DFT results

r2SCAN+rVV10 gives a single Cu adatom on one layer of pseudomorphic Co on Cu(100) (remark: not checked against measurements; the program warned about an electronic state; the added element's arrangement is assumed) a barrier for exchange with a surface atom of 0.849 eV.